A complex of the O vacancy and H in an interstitial position ($\mathrm{V_{O}}$–$\mathrm{H_{i}}$) in monoclinic zirconia (space group P2$_{1}$/c, No. 14) (charge -2, spin 1/2, on the O site with 4 Zr at a mean 2.21 Å, about C1 symmetry, nucleus: Zr with 1 H at 1.98 Å and 6 O at 2.12 to 2.31 Å, 3.28 Å from the atom with the most spin) was studied in DD-PBE0 on HSE06 geometries (remark: hardly checked against measurements for such a metal; the orbital term is left out, and may be large; the isotropic part lacks core polarization), where its axial ⁹¹Zr hyperfine coupling b (A∥ = a + 2b) equals -5.52 MHz.